| Formula | Space group | System | Functional | Result |
|---|---|---|---|---|
| ZnGeN2 | R3m | (11-20) surface, 8.1 Å film | SevenNet-0 (machine-learned potential) | γ_surf 1.05 J/m^2 |
| Pd2Pt2GeSi3 | Pm | - | PBE | formation energy -0.57 eV atom⁻¹ |